First-principles data

PBE predicts that a (111) slab of α-iron (9.8 Å film) has an avg. NN distance r_NN of 2.406 Å, an extent of the slab's atomic coordinates along the surface normal of 8.864 Å and a smallest interatomic separation of 2.379 Å.
PBE+D3(BJ) gives a sheet of 3R-MoSSe (space group R3m) (4 layers) an avg. NN distance r_NN of 2.446 Å, a thickness d from the bottommost to the topmost atom of 21.75 Å and an average spacing between neighboring layers of 6.169 Å.
PBE gives the (100) surface of FeCoNi (space group Imm2) (4.9 Å film) an avg. NN distance r_NN of 2.401 Å, an extent of the slab's atomic coordinates along the surface normal of 3.588 Å and a smallest interatomic separation of 2.353 Å.
PBEsol predicts that a (11-20) slab of trigonal C2GaV (space group P3m1) (8.4 Å film) has an avg. NN distance r_NN of 1.884 Å, an extent of the slab's atomic coordinates along the surface normal of 7.429 Å and a smallest interatomic separation of 1.400 Å.
PBEsol gives a film, in (111) orientation, of triniobium tin (Nb3Sn) (about 7 Å thick, with Au for the outermost Sn) an avg. NN distance r_NN of 2.851 Å, a thickness d from the bottommost to the topmost atom of 4.753 Å and a nearest-neighbor distance between a substituted site and the rest of the film of 2.923 Å.
PBEsol predicts that a (100) slab of orthorhombic MgO2Zn (space group Pmn2_1) (4.9 Å film) has an avg. NN distance r_NN of 1.903 Å, an extent of the slab's atomic coordinates along the surface normal of 3.285 Å and a smallest interatomic separation of 1.869 Å.
PBEsol predicts that a (100) slab of tetragonal CNTi4 (space group I-4m2) (8.3 Å film) has an avg. NN distance r_NN of 2.034 Å, an extent of the slab's atomic coordinates along the surface normal of 6.477 Å and a smallest interatomic separation of 1.995 Å.
PBE gives a (10-10) slab of hexagonal Al5Mo (space group P6_322) (12.8 Å film) an avg. NN distance r_NN of 2.698 Å, an extent of the slab's atomic coordinates along the surface normal of 11.39 Å and a smallest interatomic separation of 2.597 Å.
PBE predicts that a sheet of Pb2Pt2S3Se5 has an avg. NN distance r_NN of 2.542 Å, a thickness d from the bottommost to the topmost atom of 3.471 Å, a cell length a of 3.809 Å, a cell length b of 13.21 Å and a mean interatomic distance between lead and its 6 nearest neighbouring atoms of 2.787 Å.
PBE gives the (11-20) surface of Zn5S2Se2Te (space group R3m) (6.1 Å film) an avg. NN distance r_NN of 2.373 Å, an extent of the slab's atomic coordinates along the surface normal of 4.788 Å and a smallest interatomic separation of 2.271 Å.
PBE+D3(BJ) gives a nanosheet of orthorhombic LaTe6Y (space group Amm2) (2 layers) an avg. NN distance r_NN of 3.131 Å, a thickness d from the bottommost to the topmost atom of 22.11 Å and an average spacing between neighboring layers of 12.84 Å.
PBE predicts that a (010) slab of orthorhombic N3Sc2Y (space group Immm) (7.0 Å film) has an avg. NN distance r_NN of 2.260 Å, an extent of the slab's atomic coordinates along the surface normal of 4.662 Å and a smallest interatomic separation of 2.225 Å.
PBE gives a (001) slab of monoclinic Al2InO6Sc (space group P2_1/c) (5.1 Å film) an avg. NN distance r_NN of 1.863 Å, an extent of the slab's atomic coordinates along the surface normal of 4.409 Å and a smallest interatomic separation of 1.738 Å.
PBE+D3(BJ) gives a sheet of CuZnAsBr (space group R3m) (2 layers) an avg. NN distance r_NN of 2.420 Å, a thickness d from the bottommost to the topmost atom of 10.84 Å and an average spacing between neighboring layers of 7.010 Å.
PBEsol predicts that a (110) slab of chalcopyrite copper aluminum ditelluride (6.4 Å film) has an avg. NN distance r_NN of 2.547 Å, an extent of the slab's atomic coordinates along the surface normal of 4.875 Å and a smallest interatomic separation of 2.513 Å.
PBEsol gives a (11-20) slab of rhombohedral nickel trialuminide (NiAl3) (space group R-3m) (4.2 Å film) an avg. NN distance r_NN of 2.510 Å, an extent of the slab's atomic coordinates along the surface normal of 2.887 Å and a smallest interatomic separation of 2.378 Å.